First-principles data

| compound | space group | case | theory | remark | binding energy (> 0 is attractive) for Fermi level at the host's own trapped hole's level [eV] |
|---|---|---|---|---|---|
| monoclinic HfO2 | P21/c | indium at the hafnium position neighboring a hydrogen interstitial defect (In_Hf–H_i) | DFT-HSE06 | the host may rearrange around In_Hf(+1) | 0.05 |